Formula, Symmetry, System, Functional, Remark, E_form [eV]
MoNb2Ta2P5, P-6m2, "neutral Ta self-interstitial, 30-atom supercell, referenced to the pure elements", r2SCAN meta-GGA, -, 7.14
Au4In10Bi, P-1, "neutral Bi-on-Au antisite (site 2 of 2), 30-atom cell, from the pure elements", GGA-PBEsol, -, 1.53
ZnCd3SSe3, Pm, "neutral antisite Zn on the Cd sublattice (site 3 of 3), 32-atom supercell, referenced to the pure elements", r2SCAN meta-GGA, -, -0.04
Zn3MgS3Te, P3m1, "neutral antisite Te on the S sublattice (site 3 of 6), 48-atom supercell, referenced to the pure elements", MACE-MPA-0 (machine-learned potential), -, 0.76
Ga2InP3, Pmn2_1, "neutral antisite Ga on the P sublattice (next to 4 Ga), 24-atom supercell, referenced to the pure elements", r2SCAN meta-GGA, doubtful, 2.56
Ru2ScGe2, I4/mmm, "neutral vacant Ru site, 25-atom supercell, referenced to the pure elements", BEEF-vdW, doubtful: it includes the strain energy of another functional's geometry, 0.69
La12In3Al, P4/mmm, "neutral In vacancy (site 2 of 2), 32-atom cell, from the pure elements", r2SCAN meta-GGA, -, 3.33
dicalcium plumbide, Pnma, "neutral vacant Ca site (13-fold site), supercell size: 24 atoms, chemical potential limit: Pb-rich", DFT-LDA, doubtful: it includes the strain energy of another functional's geometry, 1.06